Relaxed structures from a DFT study of the aqueous cleavage of the Si-O bond of Si(OH)3-OGe(OH)3 (a cluster model of SiGe's oxide) by two HF; 3 further explicit waters, its parts already together

They can include metastable forms and fragments. Learned potentials proposed many of the starting structures.

The reactants' complex (2 F, 1 Ge, 14 H, 10 O and 1 Si atoms, singlet), relaxed in B3LYP-D4 in a continuum of water:
28
pbc="F F F"
O 0.669 -1.665 -0.604
Ge 0.165 -1.582 1.104
O 1.227 -2.48 2.185
O -1.474 -2.25 1.081
O 0.139 0.107 1.629
Si 0.028 1.612 0.998
O 1.107 1.761 -0.23
O 0.303 2.731 2.157
O -1.478 1.938 0.481
F 3.574 -1.08 1.593
F 2.827 -0.185 -0.428
O -2.832 -0.294 -0.414
O -1.039 -0.608 -2.265
O 0.03 1.641 -2.738
H 1.534 -1.183 -0.71
H 2.134 -2.099 2.143
H -1.828 -2.44 1.967
H 1.83 1.077 -0.304
H 1.213 2.881 2.455
H -2.031 1.19 0.152
H 3.279 -0.662 0.692
H -0.648 0.328 -2.501
H -2.594 -1.041 0.181
H 0.441 1.821 -1.856
H -0.345 -1.063 -1.679
H -1.83 -0.463 -1.645
H -0.612 2.355 -2.88
H -3.788 -0.346 -0.566

The products' complex (2 F, 1 Ge, 14 H, 10 O and 1 Si atoms, singlet), relaxed in B3LYP-D4 in a continuum of water:
28
pbc="F F F"
O 2.513 0.864 -0.014
Ge 1.287 1.895 -0.756
O 0.78 1.371 -2.386
O 1.939 3.533 -0.914
O -0.267 1.835 0.1
Si -1.951 -0.975 -1.67
O -2.298 0.386 -0.866
O -2.412 -2.329 -0.92
O -0.37 -1.06 -2.073
F -2.815 -0.957 -3.03
F -2.111 -2.395 1.683
O -0.087 1.142 2.709
O 1.461 -1.66 -0.091
O 0.029 -1.534 2.171
H 2.22 -0.084 -0.009
H 1.471 1.475 -3.062
H 2.448 3.809 -0.133
H -1.554 0.941 -0.505
H -2.314 -2.388 0.065
H 0.075 -0.213 -2.337
H -0.019 -0.569 2.392
H 0.837 -1.588 -0.851
H 0.696 1.481 3.175
H -0.845 1.42 3.249
H 2.007 -2.444 -0.258
H -0.176 1.63 1.068
H 0.582 -1.604 1.344
H -1.126 -1.983 1.917

An intermediate (2 F, 1 Ge, 14 H, 10 O and 1 Si atoms, singlet), relaxed in B3LYP-D4 in a continuum of water:
28
pbc="F F F"
O 3.078 0.882 0.613
Ge 1.338 0.897 0.281
O 0.897 1.454 -1.353
O 0.649 2.208 1.27
O 0.512 -0.616 0.704
Si 0.896 -2.2 -0.079
O 2.177 -1.41 -0.826
O -0.62 -2.173 -0.813
O 1.041 -2.877 1.439
F -1.496 -0.476 1.96
F 1.294 -3.684 -0.856
O -1.804 3.251 0.688
O -1.566 0.154 -1.813
O -2.803 0.949 0.212
H 3.455 0.067 0.237
H 1.494 1.103 -2.034
H 0.727 2.051 2.225
H 2.699 -1.933 -1.451
H -0.801 -2.95 -1.362
H 1.227 -3.827 1.421
H -1.75 3.815 -0.1
H -0.583 -0.541 1.417
H -2.462 1.908 0.382
H -0.876 2.967 0.878
H -0.751 0.704 -1.803
H -1.246 -0.736 -1.507
H -2.408 0.392 0.942
H -2.318 0.62 -0.673
